Task: estimate the LAK result for trigonal Ge4SnC3 (space group P3m1, no. 156) (remark: doubtful: it includes the strain energy of another functional's geometry).
Answer: formation energy from the elements 0.74 eV/atom

Task: estimate the HSE06 hybrid DFT result for tetragonal Zn2GaAl2 (space group I4/mmm, no. 139).
Answer: formation energy from the elements 0.15 eV/atom

Q: What does DFT (PBEsol) give for MgLa4Al (space group P4/mmm)?
A: The formation energy from the elements is -0.12 eV/atom.

Q: What does PET-OMat-S (machine-learned potential) give for hexagonal YAg2Al (space group P63/mmc, no. 194)?
A: The formation energy from the elements is -0.34 eV/atom.